- bare W(110), reaction [C4H9S]* + MoCl5 → Cl* + [C4H9S]MoCl4 at a full inhibitor layer of butanethiol (bound by BuSH → C4H9S* + ½ H2; 6.1 per nm²), 1.48 nm² cell, gas at 10 Pa: transition-state theory on rev-vdW-DF2//r2SCAN+rVV10 (remark: not checked against measurements; each molecule is taken to wait as the bound ion; from a constrained structure, not a true saddle; other bonds change too; the top may be a constrained point on the way into the layer; with estimated vibrations) log10 of the reverse rate constant in s⁻¹ (400 °C) -2.0
- H/Ru(0001) (θ = 1 ML, fcc hollows), reaction MoOCl4 → MoOCl3* + Cl*, 1.01 nm² cell, gas at 10 Pa: transition-state theory on optB88-vdW//r2SCAN+rVV10 (remark: r2SCAN+rVV10 missed its lab check on sticking probabilities; another reaction may be faster; the saddle may be that of another motion) log10 of the reverse rate constant in s⁻¹ (250 °C) 11.1